DFT results

Task: estimate the HISS result for TiCoIrAl (space group Pmmm) (fixed TiCoNiAl cell).
Answer: calculated band gap E_g 0.0 eV

Task: estimate the r2SCAN+rVV10 result for SnTi₂Te₆ (space group C2/m).
Answer: average Te-site bond length (3 nearest neighbors) 2.835 Å

Q: What does HSE06 give for Sr₂Au₃Pb (space group R3̄m)?
A: The lowest Γ-point phonon frequency excluding acoustic modes (imaginary reported as negative) is 34.30 cm-1.

Task: estimate the HSE06 result for CaIr₂SiP (space group I4mm).
Answer: lowest Γ-point phonon frequency excluding acoustic modes (imaginary reported as negative) 110.0 cm-1

Q: What does HSE06 give for Ba2ZnWO6 (space group Fm-3m) (+2.4% biaxial strain in the (110) plane)?
A: The lowest Γ-point phonon frequency excluding acoustic modes (imaginary reported as negative) is 61.04 cm-1.

Task: estimate the r2SCAN+rVV10 result for RbInO₂ (space group R3̄m) (under uniaxial strain of +1.5% in the [0001] direction).
Answer: ΔE vs. the undeformed cell 1.603 meV atom⁻¹ and uniaxial stress (tension positive) 2.429 GPa

Task: estimate the vdW-DF-cx result for InSbCl₆ (space group P312).
Answer: electron band mass 0.93 m_e

Task: estimate the r2SCAN result for Ba2SbBr (space group R-3m).
Answer: electron band mass 0.43 m_e

Q: What does RS-DDH+SOC give for hafnon (hafnium orthosilicate) (under uniaxial strain of -2% in the [110] direction)?
A: The calculated minimum vertical band gap is 8.643 eV.

Q: What does PBEsol give for ordered Ba₀.₈Ca₀.₂Te (space group I4/mmm) ((110) plane strained biaxially by +2.4%)?
A: The ΔE vs. the undeformed cell is 11.37 meV atom⁻¹ and the mean in-plane normal stress in the tension-positive convention is 1.776 GPa.

Q: What does r2SCAN+rVV10 give for ReTe₂ (rhenium ditelluride) (space group P6₃/mmc)?
A: The calculated band gap E_g is 0.0 eV.

Q: What does PET-OMat-S (machine-learned potential) give for Ta3W2Ti (space group P4/mmm)?
A: The V/N is 17 Å^3/atom.